Simulation summary

1. Y₂MgHfO₆ (space group P2₁/c, monoclinic): DFT-HSE06 theoretical electronic band gap 6.4 eV
2. Fr₂TlYCl₆ (space group Fm3̄m, cubic): DFT-HSE06 theoretical electronic band gap 5.0 eV
3. Ca₃Mn₂V₃O₁₂ (space group Ia3̄d, cubic): DFT-HSE06 theoretical electronic band gap 0.0 eV
4. FeTi₄Te₈ (space group C2/m, monoclinic): r2SCAN+rVV10 theoretical electronic band gap 0.0 eV
5. brannerite-type UTi₂O₆: DFT-HSE06 theoretical electronic band gap 2.2 eV
6. Sr₂BN₂F (space group Pnma, orthorhombic): DFT-HSE06 theoretical electronic band gap 3.7 eV
7. ZrSiSb (space group P4/nmm, tetragonal): DFT-r2SCAN theoretical electronic band gap 0.0 eV
8. CsSb₄O₆Br (space group P6/mmm, hexagonal): DFT-HSE06 theoretical electronic band gap 3.8 eV
9. K₄AuBr₃ (space group Cmmm, orthorhombic): DFT-HSE06 theoretical electronic band gap 3.8 eV
10. MgNb₂Co₃Bi₃ (space group Cc, monoclinic): DFT-r2SCAN theoretical electronic band gap 1.0 eV
11. V₂Sb(PO₄)₃ (space group C2/c, monoclinic): DFT-HSE06 theoretical electronic band gap 3.1 eV
12. LiSc(IO₃)₄ (space group P1̄, triclinic): DFT-HSE06 theoretical electronic band gap 4.9 eV
13. FeCrSe₄ (space group C2/m, monoclinic): r2SCAN+rVV10 theoretical electronic band gap 0.0 eV
14. CoWTeO₆ (space group P2₁2₁2, orthorhombic): DFT-HSE06 theoretical electronic band gap 4.1 eV
15. CaCoGa₃ (space group I4mm, tetragonal): DFT-r2SCAN theoretical electronic band gap 0.0 eV
16. BaSn2GeBr8 (space group P2/m): DFT-HSE06 theoretical electronic band gap 2.4 eV